[r²SCAN] Si substituting for Ni at the coincidence interface of Si-terminated NiSi2(111) with O-terminated α-quartz SiO2(0001), one antisite atom per 0.88 nm², matched at 7:4 surface cells, rotated by 19.1°, SiO2 strained by 2.4% and 2.4% (remark: this method missed its lab check; an idealized interface, with no sites tried inside the SiO2; the partner has distorted; the conductor would break within itself first; the bare oxygen-rich face may have a lower form): Rice-Wang change in the work of separation per antisite atom (negative if embrittling) (antisite atom on the NiSi2 fracture surface) = -1.48 eV, change in the work of separation per area (antisite atom on the NiSi2 fracture surface) = -0.27 J/m²